Calculated properties

Compound, Space group, Method, Result
Ti12ZnGa3, P4/mmm, r2SCAN meta-GGA, formation energy -0.3 eV atom⁻¹
wurtz-stannite Cu2MgSe4Si, -, r2SCAN meta-GGA, per-atom electron population of the occupied Cu(3d) states 9.8; Cu 3d-band center vs. VBM (occupied states) -1.71 eV; per-atom electron population of the occupied Si(3p) states 2.3; per-atom electron population of the occupied Se(4p) states 4.8; Se 4p-band center vs. VBM (occupied states) -3.75 eV